DFT-r2SCAN run on TiNi₃Pt₄ (I4/mmm, #139) finished: unscreened plasma energy of the conduction electrons = 3.70 eV, minimum unscreened plasma energy over polarizations = 3.07 eV, lowest bulk plasmon energy = 22.71 eV, plasmonic quality factor −ε1/ε2 at 633 nm = 0.11, solar absorptance of an opaque sample = 33 %, visible light transmittance of a 10 nm film = 13 %
DFT-r2SCAN run on Sr₂Pd₃Ga (P6₃/mmc, #194) finished: unscreened plasma energy of the conduction electrons = 3.97 eV, minimum unscreened plasma energy over polarizations = 3.39 eV, lowest bulk plasmon energy = 8.70 eV, plasmonic quality factor −ε1/ε2 at 633 nm = 0.31, solar absorptance of an opaque sample = 41 %, visible light transmittance of a 10 nm film = 35 %
DFT-r2SCAN run on TiVCo₂ (P4/mmm, #123) finished: unscreened plasma energy of the conduction electrons = 3.77 eV, lowest bulk plasmon energy = 15.95 eV, solar absorptance of an opaque sample = 47 %, visible light transmittance of a 10 nm film = 16 %, hyperbolic window width = 0.00 eV, average interband ε₂ between 800 and 2500 nm = 20
DFT-r2SCAN run on BaIn (Cmmm, #65) finished: unscreened plasma energy of the conduction electrons = 3.61 eV, minimum unscreened plasma energy over polarizations = 2.16 eV, lowest bulk plasmon energy = 9.57 eV, plasmonic quality factor −ε1/ε2 at 633 nm = 0.26, solar absorptance of an opaque sample = 43 %, visible light transmittance of a 10 nm film = 33 %
DFT-r2SCAN run on Sr₃Hg₂ (P4/mbm, #127) finished: unscreened plasma energy of the conduction electrons = 2.96 eV, minimum unscreened plasma energy over polarizations = 2.67 eV, lowest bulk plasmon energy = 3.99 eV, width of the transparent region above the plasmon frequency = 0.00 eV, plasmonic quality factor −ε1/ε2 at 633 nm = 1.2, solar absorptance of an opaque sample = 29 %
r²SCAN+rVV10 run on La2AuN (Pnma) finished: unscreened plasma energy of the conduction electrons = 1.95 eV, minimum unscreened plasma energy over polarizations = 1.52 eV, lowest bulk plasmon energy = 11.35 eV, solar absorptance of an opaque sample = 53 %, visible light transmittance of a 10 nm film = 58 %, hyperbolic window width = 0.00 eV
DFT-r2SCAN run on Zr₂Co₂Al (P4/mbm, #127) finished: unscreened plasma energy of the conduction electrons = 2.76 eV, minimum unscreened plasma energy over polarizations = 2.52 eV, lowest bulk plasmon energy = 16.38 eV, solar absorptance of an opaque sample = 41 %, visible light transmittance of a 10 nm film = 18 %, hyperbolic window width = 0.00 eV
DFT-r2SCAN run on CrNiRh₆ (P4/mmm, #123) finished: unscreened plasma energy of the conduction electrons = 6.72 eV, minimum unscreened plasma energy over polarizations = 6.59 eV, lowest bulk plasmon energy = 9.09 eV, plasmonic quality factor −ε1/ε2 at 633 nm = 0.79, solar absorptance of an opaque sample = 22 %, visible light transmittance of a 10 nm film = 12 %